Computed values

r2SCAN+rVV10 run on Tl4ZnCl6 [R-3c] finished: formation energy = -1.26 eV/atom
r2SCAN+rVV10 run on CsI(IO3) [P-1, triclinic] finished: formation energy = -0.85 eV/atom
DFT (r2SCAN) run on BiTaO4 [P2_1/c, monoclinic] finished: formation energy = -2.41 eV/atom
DFT (LDA) run on BiP [Cmc2_1, orthorhombic] finished: formation energy = 0.14 eV/atom
r2SCAN+rVV10 run on BiSn3Se4Br [Cm, monoclinic] finished: formation energy = -0.47 eV/atom
hybrid DFT (HSE06) run on InGeSbO6 [P312] finished: formation energy = -1.58 eV/atom
r2SCAN+rVV10 run on NbO2F [Cc, monoclinic] finished: formation energy = -3.00 eV/atom
DFT (r2SCAN) run on Rh8Cu3AlSn4 [Pm-3m, cubic] finished: formation energy = -0.47 eV/atom
DFT (r2SCAN) run on TlSbO3 [Fd-3m, cubic] finished: formation energy = -1.32 eV/atom
DFT (r2SCAN) run on LaNiBi [F-43m, cubic] finished: formation energy = -0.76 eV/atom
vdW-DF-cx run on Pd2Te [Cmcm, orthorhombic] finished: formation energy = -0.21 eV/atom
r2SCAN+rVV10 run on Rb3TaO4 [Pnma, orthorhombic] finished: formation energy = -2.45 eV/atom
DFT (r2SCAN) run on MnRuAs [P63/mmc] finished: formation energy = -0.17 eV/atom
DFT (PBEsol) run on Ca5Cu2H14 [I4/mmm, tetragonal] finished: formation energy = -0.45 eV/atom
vdW-DF3-opt2 run on orthorhombic SnS [Pnma, orthorhombic] finished: formation energy = -0.54 eV/atom; vs experimental value: formation enthalpy -100 kJ/mol (298 K)
DFT (r2SCAN) run on Sr3Ga2TiO8 [Pm] finished: formation energy = -2.88 eV/atom
r2SCAN+rVV10 run on Ca2HgN [Cmcm] finished: formation energy = -0.86 eV/atom
r2SCAN+rVV10 run on LaMgPd2 [Fm-3m] finished: formation energy = -0.63 eV/atom
hybrid DFT (HSE06) run on CaYbZnBiAs [Cmc2_1, orthorhombic] finished: formation energy = -0.89 eV/atom
r2SCAN+rVV10 run on InTeI [P2_1/c, monoclinic] finished: formation energy = -0.53 eV/atom
DFT (r2SCAN) run on SrGa2S4 [Cccm, orthorhombic] finished: formation energy = -1.36 eV/atom
r2SCAN+rVV10 run on LuPdZn [Pnma] finished: formation energy = -0.77 eV/atom
r2SCAN+rVV10 run on Tl2CaSnS3 [R3m, rhombohedral] finished: formation energy = -1.00 eV/atom
DFT (PBE) run on Li2BeB [P2_1/m, monoclinic] finished: formation energy = -0.09 eV/atom
DFT (r2SCAN) run on RbK2TbCl6 [R3, rhombohedral] finished: formation energy = -2.44 eV/atom
r2SCAN+rVV10 run on HfP2S6 [Fdd2, orthorhombic] finished: formation energy = -0.78 eV/atom
DFT (r2SCAN) run on LiPbP [P63mc] finished: formation energy = -0.35 eV/atom
r2SCAN+rVV10 run on Zr3Ni3Sb4 [I-43d] finished: formation energy = -0.74 eV/atom
DFT (r2SCAN) run on Fe2InO4 [C2/m] finished: formation energy = -1.64 eV/atom
DFT (r2SCAN) run on delta-TiH2 [Fm-3m] finished: formation energy = -0.54 eV/atom; vs experimental value: formation enthalpy -144 kJ/mol, or -0.497 eV/atom (cubic, 298 K)
DFT (r2SCAN) run on BaSn2 [P-3m1] finished: formation energy = -0.70 eV/atom
r2SCAN+rVV10 run on Li2PdPt [Pnnm, orthorhombic] finished: formation energy = -0.49 eV/atom